DFT results

Al3Nb (space group I4/mmm), antisite disorder, D022 structure, long-range order parameter 0.00, where 1 is ordered and 0 random / PBEsol (remark: a cell changed shape, which a film might not allow) / minimum Nb–Nb nearest-neighbor distance: 2.71 Å / closest Nb···Al contact: 2.66 Å / minimum Al–Al nearest-neighbor distance: 2.66 Å
NbSi2 (space group P6222), randomly placed Si atoms on Nb sites, 12.2 per 100 lattice sites, or 37% of the Nb sites / PBEsol (remark: the lattice partly rebuilt itself on relaxing) / minimum Nb–Nb nearest-neighbor distance: 3.11 Å / closest Nb···Si contact: 2.47 Å / minimum Si–Si nearest-neighbor distance: 2.26 Å